DFT results

Na2TlGaTe4 (I-42m) | r²SCAN+rVV10 | theoretical band gap: 0.14 eV
Cs2RuONI5 (Pnma, no. 62) | HSE06 | theoretical band gap: 2.17 eV
RbBr2Cl (R3m, no. 160) | HSE06 | theoretical band gap: 3.25 eV
Zr6P2O (C2/m, no. 12) | r²SCAN+rVV10 | theoretical band gap: 0.00 eV
BiSn2Se3Br (Cm) | HSE06 | theoretical band gap: 0.84 eV
K2Zn2BiP (Pmm2) | r²SCAN+rVV10 | theoretical band gap: 0.00 eV
ReAlSi (I4mm, no. 107) | r²SCAN+rVV10 | theoretical band gap: 0.42 eV
NaTlS2O6 (R3m, no. 160) | HSE06 | theoretical band gap: 5.79 eV
Na2S (P63/mmc, no. 194) | HSE06 | theoretical band gap: 2.80 eV
Li2BaTiSe4 (I-42m, no. 121) | HSE06 | theoretical band gap: 2.54 eV
CsNbB2O6 (Pmn21) | HSE06 | theoretical band gap: 4.74 eV
ordered GeI0.5Cl3.5 (R3, no. 146) | rev-vdW-DF2 | theoretical band gap: 2.58 eV